With r²SCAN with spin–orbit coupling, we obtain for valence-band holes in SrAg<sub>2</sub>GeSe<sub>4</sub> (I222) (remark: The undoped crystal's own electrons and holes change the coefficient by 10 μV/K or more up to 10¹⁹ per cm³ at 600 K and up to 10¹⁹ at 900 K, and the second set's often at heavier doping and lower temperature too. Those values hang on the gap, and on giving electrons and holes the same relaxation time. r2SCAN usually makes a gap too narrow. HSE06 gives these bands a gap of 0.73 eV) a thermopower at 300 K for a doping level of 1e+18 cm⁻³ of 367 uV/K, a thermopower at 300 K for a doping level of 1e+19 cm⁻³ of 183 uV/K and a thermopower at 300 K for a doping level of 1e+20 cm⁻³ of 56 uV/K.

Calculations on Ge<sub>2</sub>ON<sub>2</sub> (Imm2) (300 K) with r2SCAN yield a κ<sub>lat</sub> of 60 W/(m·K), a lattice thermal conductivity without isotope scattering of 65 W/(m·K), a κ<sub>lat</sub> (grain size 100 nm) of 26 W/(m·K), a lattice thermal diffusivity of 30 mm²/s, a C<sub>V</sub> of 2.01 MJ/(m³ K) and an anharmonic phonon line width in % of frequency (heat-capacity-weighted average) of 0.70.